Q: What does DFT-PBEsol give for LaSbS in P4/nmm?
A: The spectral reflectance at 589 nm is 34.16 %, the index of refraction n for 193 nm light is 1.594 and the 193 nm extinction coefficient is 2.385.

Q: What does DFT-PBEsol give for CGeLaZn$_2$ in Cmcm, No. 63 (+1.6% biaxial strain in the (001) plane)?
A: The spectral reflectance at 589 nm is 48.69 %, the index of refraction n for 589 nm light is 3.219, the 589 nm extinction coefficient is 2.701, the index of refraction n for 193 nm light is 1.198 and the 193 nm extinction coefficient is 2.025.

Q: What does DFT-PBEsol give for Bi$_2$Ir$_2$O$_7$ (bismuth iridate) in Fd$\bar{3}$m, No. 227?
A: The spectral reflectance at 589 nm is 16.01 %, the index of refraction n for 589 nm light is 2.250, the 589 nm extinction coefficient is 0.393, the index of refraction n for 193 nm light is 1.699 and the 193 nm extinction coefficient is 1.639.

Q: What does DFT-HSE06 give for NaCd2InS4 in Fmm2?
A: The spectral reflectance at 589 nm is 16.49 %, the index of refraction n for 589 nm light is 2.368, the 589 nm extinction coefficient is 0.000, the index of refraction n for 193 nm light is 2.664 and the 193 nm extinction coefficient is 1.349.

Task: estimate the DFT-r2SCAN result for ordered Mg$_{0.5}$Cd$_{0.5}$B$_2$ in Cm, No. 8.
Answer: spectral reflectance at 589 nm 65.28 %, 589 nm extinction coefficient 2.939 and index of refraction n for 193 nm light 2.631

Q: What does HSE06+BSE give for BiCa$_2$O$_6$Sb in R$\bar{3}$, No. 148?
A: The spectral reflectance at 589 nm is 15.59 % and the index of refraction n for 589 nm light is 2.305.

Q: What does DFT-PBEsol give for Ti4AlGa in Cmmm (on the lattice of V4AlGa)?
A: The spectral reflectance at 589 nm is 54.18 %, the index of refraction n for 589 nm light is 3.624, the 589 nm extinction coefficient is 3.202, the index of refraction n for 193 nm light is 1.390 and the 193 nm extinction coefficient is 1.807.

Task: estimate the DFT-r2SCAN result for YRuIn5 in P4/mmm.
Answer: spectral reflectance at 589 nm 53.62 %, index of refraction n for 589 nm light 3.634, 589 nm extinction coefficient 3.141, index of refraction n for 193 nm light 1.085 and 193 nm extinction coefficient 2.454

Q: What does SOGGA11 give for AgCuInSn in Pmm2, No. 25 (remark: doubtful)?
A: The spectral reflectance at 589 nm is 81.15 % and the index of refraction n for 589 nm light is 1.406.

Q: What does SOGGA give for MnNi$_6$Sn in P4/mmm, No. 123?
A: The spectral reflectance at 589 nm is 65.55 %, the index of refraction n for 589 nm light is 2.715, the 589 nm extinction coefficient is 4.209, the index of refraction n for 193 nm light is 1.341 and the 193 nm extinction coefficient is 1.980.

Task: estimate the MVS result for Al$_4$CuIr$_3$ in P2/m, No. 10.
Answer: spectral reflectance at 589 nm 50.68 %, index of refraction n for 589 nm light 2.971, 589 nm extinction coefficient 2.885, index of refraction n for 193 nm light 1.945 and 193 nm extinction coefficient 1.796

Q: What does DFT-PBEsol give for F$_6$NiSb in R$\bar{3}$, No. 148 (at 3 GPa)?
A: The spectral reflectance at 589 nm is 33.54 %, the index of refraction n for 589 nm light is 1.118, the 589 nm extinction coefficient is 1.498, the index of refraction n for 193 nm light is 1.378 and the 193 nm extinction coefficient is 0.649.

Q: What does DFT-r2SCAN give for Cl$_6$Fr$_2$GaK in Fm$\bar{3}$m, No. 225?
A: The spectral reflectance at 589 nm is 7.596 %, the index of refraction n for 589 nm light is 1.761, the 589 nm extinction coefficient is 0.000, the index of refraction n for 193 nm light is 2.217 and the 193 nm extinction coefficient is 0.020.

Q: What does rMS-RPBEl give for HfPTi in P$\bar{6}$2m, No. 189 (+0.5% uniaxial strain along [11-20])?
A: The spectral reflectance at 589 nm is 62.31 %, the index of refraction n for 589 nm light is 2.919, the 589 nm extinction coefficient is 3.952, the index of refraction n for 193 nm light is 2.205 and the 193 nm extinction coefficient is 2.284.

Q: What does MN15-L give for Sc$_2$C (discandium carbide) in P$\bar{3}$m1, No. 164?
A: The spectral reflectance at 589 nm is 30.02 %, the index of refraction n for 589 nm light is 2.661, the 589 nm extinction coefficient is 1.344, the index of refraction n for 193 nm light is 2.010 and the 193 nm extinction coefficient is 1.403.

Q: What does DFT-PBEsol give for VTi2Si3C6 in P3m1?
A: The spectral reflectance at 589 nm is 42.40 %, the index of refraction n for 589 nm light is 4.207, the 589 nm extinction coefficient is 1.449, the index of refraction n for 193 nm light is 1.951 and the 193 nm extinction coefficient is 1.680.

Q: What does DFT-PBEsol give for AgAlC$_2$Nb$_4$ in P$\bar{6}$m2, No. 187?
A: The spectral reflectance at 589 nm is 47.06 %, the index of refraction n for 589 nm light is 3.273, the 589 nm extinction coefficient is 2.544, the index of refraction n for 193 nm light is 2.104 and the 193 nm extinction coefficient is 2.275.

Task: estimate the DFT-r2SCAN result for BaLuMn$_2$O$_6$ in P4/mmm, No. 123.
Answer: spectral reflectance at 589 nm 15.50 %, index of refraction n for 589 nm light 1.622, 589 nm extinction coefficient 0.896, index of refraction n for 193 nm light 2.203 and 193 nm extinction coefficient 0.673

Task: estimate the DFT-r2SCAN result for CeSF (cerium fluorosulfide) in P4/nmm, No. 129.
Answer: spectral reflectance at 589 nm 18.00 %, index of refraction n for 589 nm light 2.472, 589 nm extinction coefficient 0.058, index of refraction n for 193 nm light 2.740 and 193 nm extinction coefficient 1.198
Experimentally, it has a refractive index of 2.03 (tetragonal, PbFCl type, least principal value, immersion).

Q: What does MN15-L give for HfNi$_2$PdSi$_4$ in Pm, No. 6?
A: The spectral reflectance at 589 nm is 52.29 %, the index of refraction n for 589 nm light is 3.053, the 589 nm extinction coefficient is 3.028, the index of refraction n for 193 nm light is 1.772 and the 193 nm extinction coefficient is 2.358.

Q: What does DFT-PBEsol give for C$_5$GePb$_5$Sn in Pmm2, No. 25?
A: The spectral reflectance at 589 nm is 38.64 %, the 589 nm extinction coefficient is 1.648, the index of refraction n for 193 nm light is 1.524 and the 193 nm extinction coefficient is 2.268.

Task: estimate the DFT-PBEsol result for CoCu$_2$La$_2$NiSi$_4$ in P4mm, No. 99 (+3% biaxial strain in the (110) plane).
Answer: spectral reflectance at 589 nm 47.15 %, index of refraction n for 589 nm light 2.575, 589 nm extinction coefficient 2.590, index of refraction n for 193 nm light 1.616 and 193 nm extinction coefficient 2.272

Task: estimate the TM result for face-centered tetragonal indium.
Answer: spectral reflectance at 589 nm 91.56 %, index of refraction n for 589 nm light 0.917, 589 nm extinction coefficient 6.311, index of refraction n for 193 nm light 0.085 and 193 nm extinction coefficient 1.808
As measured, it has a refractive index of 1.39 (at 700 nm).

Task: estimate the DFT (LDA) result for zinc-blende tin(II) telluride.
Answer: spectral reflectance at 589 nm 30.87 %, index of refraction n for 589 nm light 3.165, 589 nm extinction coefficient 0.983, index of refraction n for 193 nm light 0.976 and 193 nm extinction coefficient 1.566
Experiment gives SnTe (rock salt, Fm-3m) a refractive index of 6.5 (300 K).